DFT results

Crystal, Symmetry, Method, Result
TiNbAl₆, "P4/mmm, #123", DFT-r2SCAN, size of the Nb NMR quadrupolar coupling CQ 61.1 MHz; position of the highest-frequency peak in the niobium NQR spectrum 10.2 MHz
Sc2RhAl, F-43m, DFT-r2SCAN, NN Sc–Al separation 2.81 Å; NN Sc–Rh separation 2.81 Å
Sr2ZnRuO6, I4/m, DFT-r2SCAN, formation energy from the elements -2.07 eV per atom
KAg₂IrF₈, "P2/m, #10", DFT-r2SCAN, average volume per atom 14.9 Å3/atom
Fe₆Ge₂C, "P4/mmm, #123", DFT-r2SCAN, number of 3d electrons per iron atom in filled states 6.7; centre of gravity of the occupied Fe 3d states with respect to the Fermi energy -2.90 eV; number of 4s electrons per germanium atom in filled states 1.5; centre of gravity of the occupied Ge 4s states with respect to the Fermi energy -9.88 eV; number of 4p electrons per germanium atom in filled states 3.2; centre of gravity of the occupied Ge 4p states with respect to the Fermi energy -4.43 eV
Mg3AlSn2, Cmmm, DFT-r2SCAN, unscreened Drude plasma energy 8.44 eV; smallest principal value of unscreened ħω_p 7.52 eV; energy of the lowest-lying plasmon 13.09 eV; plasmonic figure of merit −ε′/ε″ at 633 nm 0.53; solar absorptance αs (opaque) 21 %; daylight transmittance of a 10 nm film 14 %
Li₃CuH₄, "Pmn2₁, #31", DFT-r2SCAN, EFG tensor eigenvalue Vzz for Cu -0.68 ×10²¹ V/m²; asymmetry parameter of the electric field gradient at Cu 0.68; size of the Cu NMR quadrupolar coupling CQ 3.63 MHz; position of the highest-frequency peak in the copper NQR spectrum 1.95 MHz
La₂IrZn₂, "C2/m, #12", DFT-r2SCAN, formation energy from the elements -0.55 eV per atom
La2(CN2)NI, Cmmm, r2SCAN shifted to the HSE06 gap, theoretical absorption onset relative to the band gap 0.76 eV; photon energy hν at the 10 per micron onset of direct absorption 4.02 eV; direct optical absorption coefficient α at λ = 589 nm 0.00 per μm; maximum theoretical PV efficiency for a 0.5-micrometer-thick absorber (direct absorption only) 1.8 %
SnHPO₄ (stannous hydrogen phosphate), "P2₁/c, #14", r2SCAN+rVV10, EFG tensor eigenvalue Vzz for Sn -20.9 ×10²¹ V/m²; asymmetry parameter of the electric field gradient at Sn 0.09; EFG tensor eigenvalue Vzz for H 2.35 ×10²¹ V/m²; asymmetry parameter of the electric field gradient at H 0.14; size of the H NMR quadrupolar coupling CQ 0.163 MHz; position of the highest-frequency peak in the hydrogen NQR spectrum 0.128 MHz
Ca₆P₂N, "P2₁/c, #14", r2SCAN+rVV10, magnetic moment at the P site 0.03 μ_B
NaScSn2F8, P-1, r2SCAN+rVV10, "number of 3d electrons per scandium atom in filled states 1.0; scandium 3d band centre (filled states only, valence band top at zero) -4.32 eV; number of 5s electrons per tin atom in filled states 1.7; tin 5s band centre (filled states only, valence band top at zero) -2.97 eV; number of 5p electrons per tin atom in filled states 0.9; tin 5p band centre (filled states only, valence band top at zero) -3.29 eV"